Calculated properties

| Formula | System | Method | Remark | Electronic reaction energy [eV] | Reaction free energy with each gas at 1 bar (200 °C) [eV] | Reaction free energy with each gas at 1 bar (300 °C) [eV] | Reaction free energy with each gas at 1 bar (400 °C) [eV] |
|---|---|---|---|---|---|---|---|
| reaction MoOF4(g) + 3 CO(g) → Mo(s) + 2 CF2O(g) + CO2(g) | - | RPBE//rev-vdW-DF2 | this method missed its lab check, putting depositions too far uphill | 1.11 | 2.19 | 2.38 | 2.57 |
| reaction Rh(EtCp)(chd)(g) + 13 O2(g) → Rh(s) + 13 CO2(g) + 17/2 H2(g) | chd: 1,3-cyclohexadiene | rev-vdW-DF2 | this method missed its lab check, putting depositions too far uphill | -50.99 | -56.24 | -57.08 | -57.96 |
| reaction Ru(acac)2(CO)2(g) + 25 O3(g) → Ru(s) + 12 CO2(g) + 25 O2(g) + 7 H2O(g) | acac: acetylacetonate | rev-vdW-DF2 | this method missed its lab check, putting depositions too far uphill | -84.06 | -96.02 | -98.58 | -101.07 |
| reaction Ir(CH2CHCHCH2)Cp(g) + 5/4 NH3(g) → Ir(s) + 3/4 CpH(g) + CH2CHCHCH2(g) + 5/4 HCN(g) + 3/2 H2(g) | - | r²SCAN+rVV10//rev-vdW-DF2 | this method missed its lab check, putting depositions too far uphill | 2.25 | 0.15 | -0.21 | -0.56 |